DFT results

According to DFT-r2SCAN, the (11-20) facet of AlRhO3 (R3c) has a surface energy of 2.3 J/m2. According to DFT-PBEsol, Sr2ThIr8PbGe6Si2 (P4/mmm) has a computed band gap of 0.0 eV. According to DFT-r2SCAN, UMo26 (Im-3m) has a bulk modulus of 264 GPa. At the DFT-r2SCAN level, TiV2N3 (P-3m1) shows a largest atomic moment of 1.27 μB, a magnetisation of 0.00 T, a size of the spin polarisation at Fermi level of 0.00 % and a lead of parallel spins over the best other order of -160 meV per magnetic atom. According to r²SCAN+rVV10, CsNaSiAs2 (C2/m) has a density of 3.80 g/cm³ and a cohesive energy of 3.09 eV/atom. According to DFT-r2SCAN, ordered In0.75Al0.25P (P-43m) has a net moment of 0.0 μB/atom. At the r²SCAN+rVV10 level, GeBr2 (Pnma) shows a computed band gap of 1.4 eV. At the r²SCAN+U level, Cs3GaNb4W4O24 (P1) shows a volume of 16 Å³/atom. At the r²SCAN, from the Fermi surface level, TaNi5 (Cmmm) shows a mean plasma frequency of 3.51 eV. According to DFT-r2SCAN, SnTa2O6 (Pnma) has a share of the equilibrium shape on its main form of face of 29 %, a flatness of the equilibrium shape of 1.22 and a sphericity of the equilibrium shape of 0.87. At the r²SCAN+rVV10 level, InSb3Se6 (P2_1/m) shows a shear modulus of 17 GPa and a Young's modulus of 42 GPa. At the r²SCAN+U+rVV10 level, the (1 1 0) facet of AgNiF6 (P-1) shows a surface energy of 0.6 J/m2. According to DFT-r2SCAN, the (1 0 0) facet of Co2GaGe (P2_1) (remark: on (100), next to Co) has a barrier to splitting adsorbed H2 in r2SCAN of 0.08 eV, a transition-state energy for splitting H2 in r2SCAN of -0.46 eV and an energy of H2's fragments side by side in r2SCAN of -0.46 eV. At the DFT-r2SCAN level, Li3V4B10F2 (R-3m) shows a shear modulus of 120 GPa and a Young's modulus of 292 GPa. According to DFT-r2SCAN, the (1 2 1) facet of Tb2Fe2NiSi5 (Ibam) has a work function of 3.3 eV. At the DFT-r2SCAN level, Pb2AcBr2F5 (C2/m) shows an energy of formation of -2.9 eV/atom. At the DFT-r2SCAN level, HfTiC2 (P4/mmm) shows a net moment of 0.0 μB/atom. At the DFT-r2SCAN level, Pt3GaGe5 (Pmn21) shows a density of 10.62 g/cm³, an energy above competing phases of 56 meV/atom, a cohesive energy of 4.70 eV/atom and a states at Fermi level of 0.45 per eV per atom. At the r²SCAN+U level, CuFeO(PO4) (Pnma) shows a shear modulus of 58 GPa and a Young's modulus of 153 GPa. According to DFT-r2SCAN, Al2Si2B2O5N2(PO4)(OH) (P1) has a shear modulus of 28 GPa and a Young's modulus of 71 GPa. According to r²SCAN+rVV10, KLa3PdPtTe3 (P-3m1) has a density of 6.58 g/cm³, an energy above competing phases of 54 meV/atom, a cohesive energy of 4.99 eV/atom and a states at Fermi level of 0.34 per eV per atom. According to r²SCAN+U, Co8OsO4(SO4)7 (P1) has a volume of 11 Å³/atom. According to DFT-r2SCAN, TaPd24Cu2Zn10Al11 (P-3m1) has an adsorption energy of H by r2SCAN of -0.40 eV, an adsorption energy of N by r2SCAN of -1.44 eV and an adsorption energy of H less that of N by r2SCAN of 1.04 eV. At the r²SCAN+rVV10 level, ReI3 (Pmmn) (remark: the magnetic order is undecided) shows a largest atomic moment of 0.73 μB, a magnetisation of 0.09 T and a lead of parallel spins over the best other order of 1 meV per magnetic atom. According to DFT-r2SCAN, LiCo3GeO8 (R-3m) has a volume of 10 Å³/atom. At the DFT-r2SCAN level, Mg3V2O8 (Cmce) shows a density of 3.52 g/cm³, an energy above competing phases of -28 meV/atom and a cohesive energy of 5.70 eV/atom. In the lab, it shows a density of 3.473 g/cm³ (orthorhombic, calculated from X-ray cell). According to DFT-r2SCAN, Zr2N2Po (P21/m) (remark: with spin-orbit coupling) has an energy above competing phases of 58 meV/atom. At the DFT-r2SCAN level, Ta5Ni21Pt5Te10 (I4) shows a shear modulus of 43 GPa and a Young's modulus of 108 GPa. At the DFT-r2SCAN level, Cs2SrP2O6 (R-3m) shows a bulk modulus of 62 GPa. According to r²SCAN+U, the (11-20) surface of Sc3MoO6 (R-3) has a surface energy of 1.6 J/m2. At the DFT-r2SCAN level, HfPt5Zn (P4/mmm) shows a volume of 16 Å³/atom. According to DFT-r2SCAN, W2ReAl2 (Cmmm) has a bulk modulus of 233 GPa.